First-principles data

HSE06 run on β-Si₃N₄, nitrogen antisite on the silicon site, N↑ − N↓ equivalent to 1 μB at q = 0 and 0 μB at q = -1, higher-lying local minimum at q = -1 (remark: such values missed their lab check) finished: FWHM at 0 K of the luminescence from electron capture by a centre of charge 0 = 0.52 eV, emission FWHM at 0 K for hole capture in charge state -1 = 0.53 eV
r2SCAN run on wurtzite GaN [P6₃mc, #186], rhenium at the gallium position, M_tot = 0 μ_B at q = +4, M_tot = 1 μ_B at q = +3 (remark: an unsure charge correction; one charge would lose its carrier to a band; such values missed their lab check) finished: FWHM at 0 K of the luminescence from electron capture by a centre of charge +4 = 0.42 eV
HSE06 run on m-HfO₂, hafnium interstitial, N↑ − N↓ equivalent to 1 μB at q = +1 and 0 μB at q = 0, higher-lying local minimum at q = +1 (remark: the host also self-traps holes; such values missed their lab check) finished: emission FWHM at 0 K for hole capture in charge state 0 = 0.43 eV
HISS run on diamond cubic Si, vacancy paired with a substitutional indium impurity, M_tot = 2 μ_B at q = -1, M_tot = 1 μ_B at q = -2 (remark: it has rearranged away from the named sites; the spin is unsure; such values missed their lab check) finished: emission FWHM at 0 K for hole capture in charge state -2 = 0.05 eV
r2SCAN run on α-quartz SiO₂, silver in an interstitial position, N↑ − N↓ equivalent to 1 μB at q = 0 and 0 μB at q = -1, higher-lying local minimum at q = -1 (remark: one charge is never the lowest (negative U); such values missed their lab check) finished: emission FWHM at 0 K for hole capture in charge state -1 = 0.63 eV
DD-r2SCAN run on 4H-SiC, vacancy on the carbon sublattice paired with titanium at the silicon position, C_h–Si_k site pair, total magnetization 1 μ_B (q = -1) and 0 μ_B (q = -2) (remark: such values missed their lab check) finished: emission FWHM at 0 K for hole capture in charge state -2 = 0.39 eV